Simulation summary

1. TiN(001)/a-SiO2/TiN(001) stack with 1.7 extra O atoms per nm², Si atom (bonded to 3 O at 1.59 to 1.74 Å and 1 Si at 2.36 Å; 1.4 Å from the defect's centre; 2.9 Å into the amorphous SiO2 from the electrode's outer plane) at an O vacancy (3.8 Å into the amorphous SiO2 from the electrode's outer plane) in a stack: LAK ΔSCF on r2SCAN geometries (remark: atoms' shifts narrowly missed their lab check; one small model of the interface; the shift's zero is unsure by a few tenths of an eV; the frozen core made Si's shifts 12% too large in test molecules) Si 2p XPS peak shift toward higher binding energy relative to the mean line of defect-free a-SiO2 at 3–5.5 Å from the metal -1.33 eV
2. the gas-phase dissociative ionization e⁻ + Ni(OMe)2 → Ni(OMe)⁺ + OCH3 + 2 e⁻: r2SCAN-D4//ωB97X-D3(BJ) (remark: not checked against measurements) thermochemical threshold at 0 K 11.48 eV
3. amorphous InGaZnO4 with a low mass density of 5.24 g cm⁻³, O atom (bonded to 1 In, 1 Ga and 1 Zn; 2.98 Å from the defect) at an O vacancy holding one H (charge -1; as H on metal; the missing O was bonded to 2 In, 1 Ga and 1 Zn; nearest metals Zn at 1.8 Å, Ga at 1.9 Å, In at 2.0 Å, In at 2.6 Å and In at 3.8 Å): LAK on r2SCAN geometries (remark: such values missed their lab check; a learned potential made the glass; it may ionize in a larger cell; metals trap two of the electrons, and in HSE06 such forms are almost never as stable as charge +1) nuclear quadrupole coupling constant C_Q of ¹⁷O 4.34 MHz
4. AlMe2Cl adsorbed on bare β-Mo2N(001), coverage 0.69 per nm², intact: rev-vdW-DF2 (remark: the same calculation in r2SCAN+rVV10 missed its lab check; counts from the monomer, though the vapour can be largely dimers; the surface is metastable, as it has a lower form) E_ads (negative for stable adsorption) -2.41 eV
5. short-circuited RhAl(110)/HfO2(001)/RhAl(110) capacitor with a ferroelectric Pca2_1 film, 8 cation planes thick, CsCl-type RhAl strained to fit the film, abrupt single-domain model, polarization counted from cubic fluorite, planes counted from the interface that the polarization points away from: r2SCAN+rVV10 (remark: not checked against measurements) out-of-plane polar cation–anion displacement in cation layer 2 0.30 angstrom, out-of-plane polar cation–anion displacement in cation layer 3 0.31 angstrom, out-of-plane polar cation–anion displacement in cation layer 4 0.31 angstrom, out-of-plane polar cation–anion displacement in cation layer 5 0.32 angstrom, out-of-plane polar cation–anion displacement in cation layer 6 0.32 angstrom, out-of-plane polar cation–anion displacement in cation layer 7 0.33 angstrom
6. amorphous indium zinc oxide with an atomic In:Zn ratio of 1:3, hydroxyl's O at interstitial H (charge +1): LAK on r2SCAN geometries (remark: such values missed their lab check; a learned potential made the glass; some sites include a lasting rearrangement of the glass) average magnitude of C_Q = e²qQ/h for ¹⁷O across 15 sites 5.02 MHz, smallest absolute ¹⁷O NQCC (C_Q) of 15 oxygen sites 3.51 MHz, largest absolute ¹⁷O quadrupole coupling constant C_Q among 15 sites 6.59 MHz, 1σ variation over 15 sites in the unsigned ¹⁷O NMR quadrupolar coupling C_Q 0.99 MHz, average absolute ¹⁷O quadrupole coupling constant C_Q for the 3 sites where O is bonded to 1 In and 2 Zn 5.66 MHz, size of the quadrupole coupling C_Q of ¹⁷O (mean over the 9 sites where it's bonded to 3 Zn) 5.00 MHz
7. amorphous Si3N4 with 4.3 NH2 and 4.3 NH per nm², Si2H6 adsorbed, 1.16 nm² cell, gas at 10 Pa: transition-state theory on HSE06-D3(BJ)//r2SCAN+rVV10 (remark: not checked against measurements; one patch of a glass that a learned potential made; the slab has a lower form) base-10 logarithm of the equilibrium fractional coverage of the intact adsorbate at 250 °C, without reactions -6.2
8. Al in Fm-3m, Zr migration by the vacancy mechanism, path: the lowest for long-range travel, on Al's site, paired with a vacancy of Al: PBEsol (remark: this method missed its lab check) lowest eigenvalue of the saddle-point elastic dipole tensor relative to the orientation-averaged ground state (positive for lattice expansion) -4.7 eV, middle eigenvalue of ΔP = P_saddle − ⟨P_ground state⟩, with ⟨ ⟩ the average over orientations (positive for lattice expansion) -2.7 eV, max. principal value of the migration dipole tensor, transition state minus orientational average of the ground state (> 0 for expansion) 5.9 eV
9. hydroxylated (0001) surface of α-Al2O3 with a bridging OH density of 15.3 nm⁻², Al atom (in C2H6AlO; bonded to O and C, and to 2 O of the surface) of the adsorbed product of the step O-AlEt2* + H2O → O-AlEt(OH)* + C2H6 (earlier: AlEt3 monomer binds at O-H and loses Et as C2H6), coverage 0.73 per nm²: r2SCAN ΔSCF on r2SCAN+rVV10 geometries (remark: not checked against measurements; the product may have lower forms) Al 2p3/2 core-level shift (CLS) referenced to Al with 3 bonded C neighbors in the isolated AlEt3 molecule -1.38 eV, initial-state part of the Al 2p3/2 shift (relative to Al bonded to 3 C in gaseous AlEt3) -0.76 eV, final-state (screening) part of the Al 2p3/2 shift (relative to Al bonded to 3 C in gaseous AlEt3) -0.62 eV
10. clean Ru(0001) vs. amorphous SiO2 with 4.1 OH/nm², initial uptake of tris(dimethylamino)silane after the inhibitor (dimethylamino)trimethylsilane (100 Pa; a layer with a one-molecule gap in each cell wherever it stays), precursor at 10 Pa: transition-state theory on r2SCAN+rVV10 (no better than guessing on published processes) (remark: this method missed its lab check on sticking probabilities; first steps on ideal surfaces, not a film's selectivity; one patch of a glass that a learned potential made; the slab has a lower form; this approach missed its lab check on selectivity; uptake on Ru(0001) may be too high; uptake on SiO2 is rough) log10 of the relative uptake rate on Ru(0001) versus SiO2 at 150 °C 11.1, log10 of the relative uptake rate on Ru(0001) versus SiO2 at 250 °C 10.4
11. zinc-blende AlAs in F-43m, N on As's site: r²SCAN QTAIM charge of the N atom with the defect in the 0 charge state -2.44 e
12. F-terminated m-HfO2(-111) (18.3 F nm⁻²), surface Hf atom (bonded to 5 F and 3 O; 1.8 Å below the surface's top heavy atom; one of 3 alike): r2SCAN ΔSCF on r2SCAN+rVV10 geometries (remark: its lab check passed, but had no case like this; the surface is metastable, as it has a lower form; less sure for a transition metal in a compound) Hf 4f7/2 BE shift from the substrate signal 0.79 eV, Hf 4f7/2 initial-state shift vs. the substrate line 0.33 eV, final-state component of the Hf 4f7/2 CLS (referenced to the substrate line) 0.46 eV
13. amorphous SiO2 with 4.1 OH per nm², reaction O-H* + Hf(NO3)4 → O-Hf(NO3)3* + HNO3 at a full inhibitor layer of acetic acid (bound by AcOH + OH* → C2H3O2* + H2O; 3.4 per nm²), 1.45 nm² cell: rev-vdW-DF2//r2SCAN+rVV10 (remark: not checked against measurements; one patch of a glass that a learned potential made; the slab has a lower form) energy of the transition state with respect to the separated reactants 0.44 eV, E_TS − E_IS, with the adsorbed state as initial state (IS) 1.70 eV, shift of the transition-state energy by the inhibitor, inhibited less uninhibited surface, each at its best site 0.69 eV, ΔE_rxn (separated reactants → adsorbed products) 0.42 eV, reaction energy from the separated reactants to the separated products 0.11 eV
14. Ge–H bond cleavage in GeF3-H by HF in aqueous solution, 3 further explicit waters, etchant at 1 mol/L, associative path: B3LYP-D4/C-PCM (remark: this method missed its lab check; ωB97M-V's barriers for Ge and SiGe are far above those from measured etch rates) G(top) − G(bottom) at 25 °C for the two points that set the ωB97M-V barrier 102.2 kJ/mol
15. Al3Sc(111) slab with Al/Sc termination and a CO adsorbate layer, 1.16 nm² cell: rev-vdW-DF2 work function at a coverage of 3.4 per nm² 5.17 eV, mean Bader charge per adsorbate at 3.4 per nm² -0.34 e, work function at a coverage of 5.2 per nm² 5.47 eV, mean Bader charge per adsorbate at 5.2 per nm² -0.49 e, work function at a coverage of 6.9 per nm² 5.66 eV, mean Bader charge per adsorbate at 6.9 per nm² -0.53 e
16. amorphous gallium zinc oxide with an atomic Ga:Zn ratio of 5:1, Ga atom (neighbours O at 1.81, 1.85 and 1.86 Å; H at 1.57 Å; nearest metal Zn at 3.10 Å; 1.57 Å from the defect) at an O vacancy holding two H (charge +1; as two H on metals; the missing O was bonded to 2 Ga and 2 Zn; nearest metals Ga at 2.0 Å, Zn at 2.0 Å, Zn at 2.3 Å, Ga at 2.4 Å and Ga at 3.3 Å): r²SCAN (remark: a learned potential made the glass; this form is never the stable one in HSE06) s-orbital spin population in the atom's PAW sphere 0.008 electrons, p-projected spin density integrated over the atomic PAW sphere 0.016 electrons, n_d↑ − n_d↓ in the atom's PAW sphere 0.003 electrons
17. Nb4CuSi in No. 124, r2SCAN structure: r2SCAN+SOC a-axis ρ₀λ figure of merit in the constant-mean-free-path approximation 19.4 ×10⁻¹⁶ Ω m², ρ₀λ product along c (constant mean free path approximation) 9.33 ×10⁻¹⁶ Ω m², product of bulk resistivity and electron mean free path ρ_0λ (constant λ, conductivity averaged over directions) 14.3 ×10⁻¹⁶ Ω m²
18. SiI4 adsorbed on bare TiN(100), coverage 0.86 per nm², intact: rev-vdW-DF2 (remark: partly dissociated, with a bond stretched by over 18%; at best metastable, as a reacted form is lower in r2SCAN+rVV10) shortest interfacial I-Ti bond, adsorbate I to substrate Ti 2.86 angstrom
19. CaTiO3 (perovskite, 8 f.u. cell, 6 La in place of Ca, 6 Al in place of Ti), one quasi-random cell, stress-free, space group Amm2: DD-PBE0 on r2SCAN+rVV10 geometries (remark: not checked against measurements) theoretical energy gap 4.7 eV
20. amorphous In-Ga-Zn oxide (In:Ga:Zn = 1:3:6), Zn atom (bonded to 5 O at 1.94 to 2.28 Å), defect-free, quenched sample 2: HSE06 on r2SCAN geometries (remark: such values missed their lab check; a learned potential made the glass) ⁶⁷Zn quadrupolar coupling constant C_Q 22.0 MHz
21. TaSi2 in No. 180, tantalum self-interstitial (Ta_i): r2SCAN + transition-state theory with r2SCAN vibrations (remark: this method missed its lab check on diffusion in compounds; a lower path may exist) log10 of the basal-plane defect diffusion coefficient in cm²/s at 300 °C -9.9
22. silyl-transfer reaction Pt(CH2CHCH2)2 + SiH4 → Pt(CH2CHCH2)(SiH3) + CH3CHCH2 in the gas phase: transition-state theory with Eckart tunneling on CCSD(T)//ωB97X-D3(BJ) (remark: not checked against measurements; part of the path wasn't followed, so the barrier may be higher; the pair may be trapped as a complex; its basis overbinds saddles with such heavy atoms, so the barrier is probably too low) base-10 logarithm of the limiting high-pressure rate constant k_∞ in cm³ molecule⁻¹ s⁻¹ at 100 °C -18.1, base-10 logarithm of the limiting high-pressure rate constant k_∞ in cm³ molecule⁻¹ s⁻¹ at 200 °C -16.8, base-10 logarithm of the limiting high-pressure rate constant k_∞ in cm³ molecule⁻¹ s⁻¹ at 300 °C -15.9, base-10 logarithm of the limiting high-pressure rate constant k_∞ in cm³ molecule⁻¹ s⁻¹ at 400 °C -15.3
23. amorphous In-Ga-Zn oxide (In:Ga:Zn = 1:1:2), O atom (bonded to 1 Ga and 2 Zn; 2.59 Å from the defect) at interstitial H (charge -1; as H on metal; nearest metals Ga at 1.6 Å, Ga at 2.4 Å, In at 2.4 Å, Zn at 2.5 Å and Zn at 3.2 Å): LAK on r2SCAN geometries (remark: such values missed their lab check; a learned potential made the glass; usually not the lowest form at this charge) nuclear quadrupole coupling constant C_Q of ¹⁷O 3.50 MHz
24. the gas-phase ion-pair formation e⁻ + InMe2(OPh) → InMe2⁺ + OPh⁻ + e⁻: B2GP-PLYP-D3(BJ)//ωB97X-D3(BJ) (remark: not checked against measurements) thermochemical threshold at 0 K 6.49 eV